According to HSE06, neutral antisite Cd on the Sr sublattice (Cd<sub>Sr</sub>) in As<sub>2</sub>CdRb<sub>2</sub>Sr (space group P-4m2) (24-atom supercell, referenced to the pure elements) (remark: doubtful: it includes the strain energy of another functional's geometry) has a formation energy of 1.47 eV.
According to PBEsol, a neutral Sc vacancy defect (Vac<sub>Sc</sub>) (next to 1 Ga, 7 Ru and 6 Sc) in GaRu<sub>3</sub>Sc<sub>4</sub> (space group R-3m) (32-atom supercell, referenced to the pure elements) (remark: doubtful) has a formation energy of 2.28 eV.
According to PBEsol, neutral interstitial O (O<sub>i</sub>) in ordered Ga<sub>0.7</sub>Al<sub>0.3</sub> (space group P-1) (30-atom host supercell, Ga-rich regime) has a formation energy of -2.92 eV.
At the r2SCAN level, neutral interstitial Cl (Cl<sub>i</sub>) in Cl<sub>6</sub>K<sub>3</sub>Y (space group R-3) (30-atom supercell, referenced to the pure elements) (remark: doubtful: the cell, or its vacuum, may be too small for this result) shows a formation energy of 0.62 eV.
According to PET-MAD-S 1.6 (machine-learned potential), neutral antisite Mg on the Ba sublattice (Mg<sub>Ba</sub>) in Al<sub>3</sub>Ba<sub>2</sub>Ga<sub>4</sub>Mg (space group P-4m2) (30-atom supercell, referenced to the pure elements) has a formation energy of 2.67 eV.
According to PBEsol, neutral antisite Ba on the Ca sublattice (Ba<sub>Ca</sub>) in Ba<sub>5</sub>Ca (space group Amm2) (36-atom host supercell, Ca-rich regime) has a formation energy of -0.04 eV.
At the BLYP level, a neutral Mg vacancy (site 1 of 3) in Mg3Cd2Zn2O7 (space group Cm) (42-atom cell, from the pure elements) (remark: doubtful: it includes the strain energy of another functional's geometry) shows a formation energy of 8.51 eV.
At the OFR2 level, neutral interstitial H (H<sub>i</sub>) in C<sub>4</sub>MoNTi<sub>4</sub> (space group R-3m) (40-atom supercell, referenced to the pure elements) (remark: doubtful: it includes the strain energy of another functional's geometry) shows a formation energy of 1.27 eV.
At the HSE06 level, neutral antisite Sb on the As sublattice (Sb<sub>As</sub>) (site 1 of 4) in As<sub>4</sub>Ga<sub>6</sub>InSb<sub>3</sub> (space group P1) (28-atom supercell, referenced to the pure elements) (remark: doubtful: it includes the strain energy of another functional's geometry) shows a formation energy of 0.44 eV.
According to HSE06, a neutral N vacancy defect (Vac<sub>N</sub>) in Ga<sub>2</sub>NTi<sub>3</sub> (space group P4<sub>1</sub>32) (24-atom supercell, referenced to the pure elements) (remark: doubtful: it includes the strain energy of another functional's geometry) has a formation energy of 4.29 eV.
At the rMS-RPBEl level, neutral interstitial C (C<sub>i</sub>) in Cu<sub>2</sub>Mg<sub>4</sub>Y (space group R-3m) (28-atom supercell, referenced to the pure elements) (remark: doubtful: it includes the strain energy of another functional's geometry) shows a formation energy of 1.13 eV.
At the PBEsol level, neutral antisite Mo on the Ta sublattice (Mo<sub>Ta</sub>) (site 2 of 2) in Mo<sub>3</sub>Ta<sub>4</sub> (space group R-3m) (28-atom host supercell, Mo-rich regime) shows a formation energy of -0.13 eV.
According to HSE06, neutral antisite Bi on the Pd sublattice (Bi<sub>Pd</sub>) (site 1 of 4) in Bi<sub>2</sub>HfPd<sub>9</sub> (space group P4/mmm) (24-atom supercell, referenced to the pure elements) (remark: doubtful: it includes the strain energy of another functional's geometry) has a formation energy of 3.13 eV.
According to LDA, a neutral Te interstitial (Te_i) in GeBiSbTe4 (space group No. 3) (pure-element reservoirs, 28-atom supercell) has a formation energy of 0.41 eV.
At the r2SCAN level, a neutral Y vacancy (site 2 of 3) in La2Y3LuO9 (space group P3m1) (45-atom cell, from the pure elements) shows a formation energy of 13.88 eV.
According to r2SCAN, neutral interstitial He (He<sub>i</sub>) in In<sub>3</sub>Se<sub>8</sub>Sn<sub>3</sub> (space group R-3m) (28-atom supercell, referenced to the pure elements) has a formation energy of 0.23 eV.